Crystal & Space group & Case & Method & Remark & Result \\
\hline
AlY4S6 & C2 & - & DFT-r2SCAN & - & D(E) averaged from about 0.4 eV below to about 0.4 eV above EF 0.399 states/eV per atom; E_mix (ref. Al5S6 and Y5S6, both C2/m) 71.86 meV per atom \\
ordered In0.2Ga0.8As & Cm & (010) surface plane, thickness t = 4.1 Å & BEEF-vdW & - & VBM depth below vacuum 5.4 eV \\
PbLaO2Cl & P21/m & (001) surface plane, thickness t = 15.8 Å & HSE12 & - & calculated Eg^dir 4.465 eV \\
ordered Ba0.5Ca0.5Au5 & Pmmm & neutral vacant Au site (site 1 of 5), 24-atom host supercell & DFT-r2SCAN & - & mean radial displacement of the defect's first coordination shell (positive outward) -0.118 Å; maximum atomic displacement in the host lattice 0.147 Å \\
2H-NbSe2 & P63/mmc & Sb substituting for Se, 1 in 36 & rev-vdW-DF2 & doubtful: it includes the strain energy of another functional's geometry & substitutional energy 1.8 eV \\
Th2S2SeH2 & R-3m & 2D slab, layer count 2 & optB86b-vdW & - & E_vac − E_CBM 4.6 eV \\
PtHfSc & Pnma & - & SG4 & - & D(E) averaged from about 0.4 eV below to about 0.4 eV above EF 0.710 states/eV per atom \\
LiCrGe2O6 & C2/c & (001) surface, 10.2 Å film & DFT-HSE06 & - & E_vac − E_CBM 4.3 eV \\
InZr3C & Pm-3m & neutral vacant In site, 40-atom host supercell & DFT-PBEsol & - & D(E) averaged from about 0.4 eV below to about 0.4 eV above EF 0.616 states/eV per atom \\
Ga4Cu3IrSr2 & P-4m2 & neutral interstitial Ir, 30-atom host supercell & DFT-r2SCAN & - & maximum atomic displacement in the host lattice 2.666 Å \\
Al13Mg3 & Amm2 & neutral Al-on-Mg antisite (next to 11 Al and 1 Mg), magnesium-rich, 32 atoms/cell & DFT-r2SCAN & - & E_f 0.0 eV \\
Pt4TiS3Se7 & P3m1 & neutral Se-on-Pt antisite (site 1 of 4), 45 atoms per supercell, pure elements as reference & rev-vdW-DF2 & doubtful: it includes the strain energy of another functional's geometry & E_f 1.3 eV \\
LiCl & F-43m & (110) surface, 7.7 Å film & LAK & - & E_vac − E_CBM 1.5 eV \\
AgMgBa & Pnma & (001) surface plane, thickness t = 17.9 Å & DFT-HSE06 & doubtful & D(E) averaged from about 0.2 eV below to about 0.2 eV above EF 0.615 states/eV per atom \\
Co4Fe4Pd3PtNi4 & C2/m & - & EAM (force field) & - & compression modulus 159 GPa \\
ordered ScP0.25As0.25Sb0.5 & P2/m & neutral As-on-P antisite, 32-atom host supercell & BEEF-vdW & - & D(E) averaged from about 0.4 eV below to about 0.4 eV above EF 0.230 states/eV per atom \\
AuCa2P & Cm & - & DFT-r2SCAN & - & atomic volume 27 Å3/atom \\
ScZrRu2 & Fm-3m & neutral Zr vacancy, 32-atom cell, from the pure elements & OFR2 & doubtful: it includes the strain energy of another functional's geometry & E_f 5.9 eV \\
Ta4Sr3Ba2O15 & P3m1 & - & DFT-PBEsol & - & calculated bandgap 3.0 eV \\
Hf3Ti3CoSb2 & P-62m & - & DFT-r2SCAN & - & compression modulus 130 GPa \\
PtK2TeSe & C2/m & - & PET-OMAD-S (machine-learned potential) & - & polycrystalline transverse sound velocity 1.492 km/s; Debye temperature from elastic constants 161.0 K \\
MgRh2Si & Fm-3m & (110) surface, 8.4 Å film & DFT (LDA) & - & D(E) averaged from about 0.2 eV below to about 0.2 eV above EF 0.462 states/eV per atom \\
Co6BGe2 & P-62m & Ga dopant on a Ge site, substituted fraction x = 1/6 & AM05 & doubtful: it includes the strain energy of another functional's geometry & substitutional energy 0.2 eV \\
Al8Co4Sc & I4/mmm & neutral vacant Co site, 26-atom host supercell & DFT-r2SCAN & - & D(E) averaged from about 0.4 eV below to about 0.4 eV above EF 0.556 states/eV per atom \\
Au8TaSc & P4/m & - & AM05 & doubtful: it includes the strain energy of another functional's geometry & E_mix (ref. TaAu4 and ScAu4, both I4/m) -26.65 meV per atom \\
La3GeS2 & P-3m1 & - & DFT (LDA) & - & D(E) averaged from about 0.2 eV below to about 0.2 eV above EF 0.397 states/eV per atom \\
ZrSi2-type hafnium digermanide & - & neutral vacant Hf site, hafnium-rich, 30 atoms/cell & rev-vdW-DF2 & doubtful: it includes the strain energy of another functional's geometry & E_f 2.1 eV \\
Sn5V3Ge & C2 & - & DFT-r2SCAN & - & average distance from Ge to its 10 nearest neighbors 2.909 Å; average distance from Sn to its 10 nearest neighbors 2.950 Å \\
NiIrO4 & I41md & - & HSE12 & - & maximum atom-resolved spin moment 1.240 μB \\
AuSnBi2 & Pmmn & (100) surface, 5.9 Å film & PBEsol+D3(BJ) & doubtful & D(E) averaged from about 0.2 eV below to about 0.2 eV above EF 0.552 states/eV per atom \\
SnAgSb & F-43m & (110) surface plane, thickness t = 9.5 Å & DFT-HSE06 & doubtful: it includes the strain energy of another functional's geometry & surface formation energy 0.5 J/m² \\
ordered Sc0.5Al0.5N & Pm & neutral vacant Al site (site 3 of 4), 32-atom host supercell & r2SCAN+rVV10 & doubtful: the cell, or its vacuum, may be too small for this result & calculated largest spacing between adjacent energy levels near the Fermi level 1.443 eV; calculated energy gap between occupied and unoccupied states 0.754 eV \\